First-principles data

Compound & Space group & System & Method & Remark & Result & measured \\
\hline
Ca$_2$Nb$_2$O$_7$ & C2/m & - & MACE-MPA-0 (machine-learned potential) & - & lowest optical phonon frequency at Γ (imaginary shown as negative) 80.04 cm-1 & - \\
V2CoIn & Immm & - & RPA@r2SCAN & - & formation energy per atom 0.04 eV/atom & - \\
Ti$_2$W$_2$Co$_2$NiPt & Cmmm & +1% biaxial strain in the (001) plane & vdW-DF-cx & - & calculated energy gap 0.00 eV & - \\
Co$_5$Pd$_3$ & R3m & - & DFT-r2SCAN & - & formation energy per atom 0.06 eV/atom & - \\
TaCr$_3$Al$_2$C$_2$ & P3m1 & - & r2SCAN+rVV10 & - & mean atomic volume 11.7 A^3/atom & - \\
Nb5W4Co & P4/mmm & - & DFT-HSE06 & not the ground state; doubtful & calculated energy gap 0.00 eV & - \\
Cs2RbKCd4P4 & C2/m & -2% biaxial strain in the (010) plane & PET-OMat-S (machine-learned potential) & - & mean atomic volume 31.0 A^3/atom & - \\
SrFeAlSe4 & P4/nbm & - & DFT-HSE06 & - & magnetic moment per atom 0.71 μ_B/atom & - \\
Ca2MgAg4In3 & P-4m2 & - & HSEsol & - & lowest optical phonon frequency at Γ (imaginary shown as negative) 41.96 cm-1 & - \\
La$_2$BiAlO$_6$ & I4/m & - & MACE-MPA-0+D3(BJ) (machine-learned potential) & - & mean atomic volume 13.6 A^3/atom & - \\
MnNi$_5$Ga$_4$ & P4/mmm & at 20 GPa & SOGGA & - & magnetic moment per atom 0.39 μ_B/atom & - \\
Nb$_2$Co$_2$SiGe & P$\bar{4}$m2 & +2.4% uniaxial strain along [001], other dimensions held & MACE-MPA-0 (machine-learned potential) & - & E(ε) − E(0) 7.947 meV/atom; axial stress under uniaxial loading (tensile positive) 6.688 GPa & - \\
CSe$_2$ & Cmce & at 1.5 GPa & DD-r2SCANH & - & calculated energy gap 2.63 eV & - \\
NaInSbH & P63mc & - & AM05 & - & calculated minimum vertical band gap 0.831 eV & - \\
Cd$_5$Mg$_3$S$_7$Te & Cm & - & DFT-r2SCAN & - & formation energy per atom -1.06 eV/atom & - \\
VSe & Cmcm & +3% uniaxial strain along [010] & DFT-HSE06 & - & magnetic moment per atom 0.00 μ_B/atom & - \\
CaPt$_2$GaSn & P4/nmm & - & N12-SX & - & calculated energy gap 0.00 eV & - \\
Fe2CoNi & P4/mmm & - & SevenNet-0 (machine-learned potential) & - & isotropic shear modulus μ (Hill approximation) 44.99 GPa; polycrystalline Young's modulus (Hill) 124.4 GPa; C$_{11}$ 201.0 GPa; C$_{12}$ 178.1 GPa; C$_{13}$ 160.6 GPa; C$_{33}$ 198.3 GPa & - \\
stibnite-type Bi$_2$S$_3$ & - & - & TASK & - & calculated minimum vertical band gap 2.322 eV & Bi2S3 (Pnma): smallest direct gap 1.7 eV (electrodeposited film) \\
Al$_5$Ga$_3$N$_6$Sb$_2$ & Cm & - & DFT-PBEsol & - & density of states within about 0.4 eV of the Fermi energy 0.192 states/eV per atom & - \\
kesterite Cu$_2$ZnGeTe$_4$ & - & - & optPBE-vdW & - & calculated energy gap 0.00 eV & - \\
MgPd5Sn & P4/mmm & - & DFT-HSE06 & - & mean atomic volume 16.9 A^3/atom & - \\
V$_6$CrFe & Cmmm & at 5 GPa & r2SCAN-L & - & density of states within about 0.2 eV of the Fermi energy 1.149 states/eV per atom & - \\
Mn2N & P-31m & - & DFT-HSE06 & - & magnetic moment per atom 3.00 μ_B/atom & - \\